According to r2SCANh, Pr2Zr2O7 pyrochlore has a crystal density of 6.17 g cm⁻³ and an energy relative to the most stable decomposition products of -43 meV/atom. Experimentally, it has a density of 6270 kg/m³, or 6.27 g/cm³.

According to DFT-r2SCAN, Pt2MnAl (I4/mmm) has a crystal density of 13.37 g cm⁻³, an energy relative to the most stable decomposition products of 54 meV/atom, an atomisation energy per atom of 5.42 eV/atom and a density of states at the Fermi level of 0.25 per eV per atom.

At the DFT-r2SCAN level, orthorhombic BiMg2O2(PO4) (#63) shows a crystal density of 5.19 g cm⁻³, an energy relative to the most stable decomposition products of -5 meV/atom and an atomisation energy per atom of 5.11 eV/atom.

According to DFT-r2SCAN, cubic Co4Ga3Ge (#229) has a crystal density of 9.17 g cm⁻³, an energy relative to the most stable decomposition products of 45 meV/atom, an atomisation energy per atom of 4.04 eV/atom and a density of states at the Fermi level of 0.25 per eV per atom.

According to DFT-r2SCAN, triclinic Li4Ta3TeO12 (#1) has a crystal density of 6.96 g cm⁻³, an energy relative to the most stable decomposition products of 55 meV/atom, an atomisation energy per atom of 5.85 eV/atom and a density of states at the Fermi level of 0.13 per eV per atom.

According to r2SCAN+rVV10, trigonal Sc3SiSe2 (#164) has a crystal density of 4.35 g cm⁻³, an energy relative to the most stable decomposition products of 49 meV/atom, an atomisation energy per atom of 5.33 eV/atom and a density of states at the Fermi level of 0.34 per eV per atom.

According to DFT-HSE06, HoCrO4 (I41/amd) has a crystal density of 6.01 g cm⁻³ and an energy relative to the most stable decomposition products of -8 meV/atom.

According to DFT-r2SCAN, SrPd2Bi2 (P21/m) has a crystal density of 9.34 g cm⁻³, an energy relative to the most stable decomposition products of -21 meV/atom, an atomisation energy per atom of 3.55 eV/atom and a density of states at the Fermi level of 0.42 per eV per atom.

According to DFT-r2SCAN, rhombohedral Sc4Pt3Ga (#166) has a crystal density of 9.62 g cm⁻³, an energy relative to the most stable decomposition products of 28 meV/atom, an atomisation energy per atom of 5.65 eV/atom and a density of states at the Fermi level of 0.52 per eV per atom.

At the r2SCAN+rVV10 level, monoclinic Al2Te2Se (#9) shows a crystal density of 4.33 g cm⁻³, an energy relative to the most stable decomposition products of 16 meV/atom and an atomisation energy per atom of 3.71 eV/atom.

According to DFT-r2SCAN, Ba3Zn2Ge2 (Immm) has a crystal density of 5.27 g cm⁻³, an atomisation energy per atom of 2.94 eV/atom and a density of states at the Fermi level of 0.421 per eV per atom.

At the DFT-r2SCAN level, rhombohedral Gd3ScO6 (#148) shows a crystal density of 6.93 g cm⁻³, an energy relative to the most stable decomposition products of -2 meV/atom and an atomisation energy per atom of 7.08 eV/atom.

At the DFT-r2SCAN level, Sr2P2S6 (P21/c) shows a crystal density of 2.94 g cm⁻³, an energy relative to the most stable decomposition products of -63 meV/atom and an atomisation energy per atom of 4.13 eV/atom.

At the DFT-r2SCAN level, D019 Ti3Al shows a crystal density of 4.28 g cm⁻³, an energy relative to the most stable decomposition products of -41 meV/atom, an atomisation energy per atom of 4.70 eV/atom and a density of states at the Fermi level of 0.53 per eV per atom. In the lab, it shows a density of 4.2 g/cm³.

At the DFT-r2SCAN level, Li2PdIn (F-43m) shows a crystal density of 6.08 g cm⁻³, an energy relative to the most stable decomposition products of -35 meV/atom, an atomisation energy per atom of 2.93 eV/atom and a density of states at the Fermi level of 0.35 per eV per atom.

According to DFT-r2SCAN, Ni3Pt4Ga (I4/mmm) has a crystal density of 15.85 g cm⁻³, an energy relative to the most stable decomposition products of 5 meV/atom, an atomisation energy per atom of 5.23 eV/atom and a density of states at the Fermi level of 0.73 per eV per atom.

According to r2SCAN+rVV10, tetragonal BaMgCl4 (#88) has a crystal density of 2.97 g cm⁻³ and an atomisation energy per atom of 4.14 eV/atom.

According to r2SCAN+rVV10, hexagonal HoFe3B2 (#191) has a crystal density of 8.52 g cm⁻³, an energy relative to the most stable decomposition products of 78 meV/atom and a density of states at the Fermi level of 0.44 per eV per atom.

At the DFT-r2SCAN level, Ca3Fe2Zr2SiO12 (I41/acd) shows a crystal density of 4.20 g cm⁻³, an energy relative to the most stable decomposition products of -11 meV/atom and an atomisation energy per atom of 6.34 eV/atom.

At the DFT-r2SCAN level, hexagonal Ni3Cd2In (#191) shows a crystal density of 8.46 g cm⁻³, an energy relative to the most stable decomposition products of 47 meV/atom, an atomisation energy per atom of 3.12 eV/atom and a density of states at the Fermi level of 0.55 per eV per atom.

At the vdW-DF-cx level, trigonal Tl2S (#157) shows a crystal density of 8.53 g cm⁻³. In experiments on Tl2S (carlinite, R-3), the density is 8.39 g/cm³ (single crystal).

According to DFT-r2SCAN, orthorhombic BaSm2O4 (#62) has a crystal density of 7.19 g cm⁻³ and an energy relative to the most stable decomposition products of -27 meV/atom.

According to r2SCAN+rVV10, KNbCl6 (C2/c) has a crystal density of 2.77 g cm⁻³, an energy relative to the most stable decomposition products of -22 meV/atom and an atomisation energy per atom of 3.74 eV/atom.

At the DFT-r2SCAN level, tetragonal BiCrO4 (#141) shows a crystal density of 6.37 g cm⁻³ and an atomisation energy per atom of 4.53 eV/atom.